| formula | system | method | remark | result |
|---|---|---|---|---|
| methylated amorphous SiO2 (a model of SiOCH), with 2.8 Si-CH3 and 1.4 OH per nm² | reaction OH* + PhPO3H2 → C6H6O3P* + H2O (PhPO3H2 = phenylphosphonic acid), 1.45 nm² cell | optB88-vdW//r2SCAN+rVV10 | r2SCAN+rVV10 missed its lab check on barriers; a higher saddle may lie on the way; one patch of a glass that a learned potential made; the slab may have a lower form | barrier height measured from the adsorbed state 1.10 eV; ΔE‡ relative to the separated reactants -0.52 eV |
| clean W(110) surface | reaction [C4H9S]* + HfCp2Cl2 → Cl* + [C4H9S]Hf(C5H5)2Cl (HfCp2Cl2 = dichlorobis(cyclopentadienyl)hafnium) at a full inhibitor layer of butanethiol (bound by BuSH → C4H9S* + ½ H2; 6.1 per nm²), less one molecule per cell,, cell footprint 1.48 nm² | r2SCAN+rVV10 | not checked against measurements; from a constrained structure, not a true saddle; the reference layer relaxed to a lower form | ΔE‡ relative to the separated reactants 4.34 eV; barrier height measured from the adsorbed state 4.97 eV |
| amorphous HfO2 with 6.7 OH per nm² | tetrakis(dimethylamido)hafnium adsorbed on a full inhibitor layer of imidazole (bound by imidazole + OH* → C3H3N2* + H2O; 3.3 per nm²), 1.19 nm² cell | r2SCAN+rVV10 | not checked against measurements; one patch of a glass that a learned potential made | adsorption energy of the intact molecule, negative when bound -1.43 eV |
| clean Ru(0001) surface | reaction CCTBA → C12H9Co2O6* + H* (by C-H scission; CCTBA = dicobalt hexacarbonyl tert-butylacetylene) at a full inhibitor layer of aniline (bound by aniline → C6H6N* + ½ H2; 1.9 per nm²), less one molecule per cell,, 10 Pa gas pressure, 1.57 nm² cell | transition-state theory on r2SCAN+rVV10 | not checked against measurements; with estimated vibrations | Arrhenius activation energy E_a with the adsorbed state as initial state, T = 250 °C 0.15 eV; log10 of the first-order pre-exponential factor for reaction of the adsorbed species in s⁻¹ at 250 °C 13.1; log10 of the first-order rate constant for reaction of the adsorbed species, in s⁻¹, at 250 °C 11.7; decadic logarithm of the reverse reaction rate constant, k in s⁻¹, at 250 °C 6.1; base-10 logarithm of the reactive sticking coefficient, 250 °C 0.0 |
| amorphous Si3N4 with 4.3 NH2 and 4.3 NH per nm² | reaction Ru(acac)2(CO)2 → RuC12H14O6* (in which the surface's Si-N bond parts; Ru(acac)2(CO)2 = bis(acetylacetonato)dicarbonylruthenium), 2.33 nm² cell, gas at 10 Pa | transition-state theory on r2SCAN+rVV10 | this method missed its lab check on sticking probabilities; its edge-sharing tetrahedra may be unusually reactive; one patch of a glass that a learned potential made; the slab has a lower form | Arrhenius activation energy E_a with the adsorbed state as initial state, T = 250 °C 1.42 eV; log10 of the first-order pre-exponential factor for reaction of the adsorbed species in s⁻¹ at 250 °C 11.0; log10 of the first-order rate constant for reaction of the adsorbed species, in s⁻¹, at 250 °C -2.7; decadic logarithm of the reverse reaction rate constant, k in s⁻¹, at 250 °C 0.2; log10(r_fwd / s⁻¹) per site at 250 °C, reverse reaction neglected -9.2 |
| TiN(111) surface with 1 ML of NH at the lattice positions of the next N layer | reaction N-H* + Hf(OtBu)4 → N-Hf(OtBu)3* + tBuOH (Hf(OtBu)4 = tetrakis(tert-butoxo)hafnium), cell footprint 1.47 nm² | optB88-vdW//r2SCAN+rVV10 | r2SCAN+rVV10 missed its lab check on barriers; the saddle covers only part of the step | barrier height measured from the adsorbed state 0.83 eV; ΔE‡ relative to the separated reactants -0.45 eV |
| clean Cu(110) surface | tricarbonyl(trimethylenemethane)ruthenium adsorbed on a full inhibitor layer of aniline (bound by aniline → C6H6N* + ½ H2; 3.7 per nm²), cell footprint 1.08 nm² | transition-state theory on r2SCAN+rVV10 | not checked against measurements; with estimated vibrations | Arrhenius E_des for intact molecular desorption at 250 °C 0.54 eV; log10(A_des / s⁻¹) for molecular desorption at 250 °C 17.6; log10 of the molecular desorption rate constant in s⁻¹ at 150 °C 11.1; log10 of the molecular desorption rate constant in s⁻¹ at 250 °C 12.4 |
| Si(110) slab with one H adsorbed on each Si atom of the top layer | reaction Si-H* + HfCl4 → Si-HfCl3* + HCl, cell footprint 1.25 nm² | rev-vdW-DF2//r2SCAN+rVV10 | r2SCAN+rVV10 missed its lab check on barriers | barrier height measured from the adsorbed state 2.06 eV; ΔE‡ relative to the separated reactants 1.71 eV |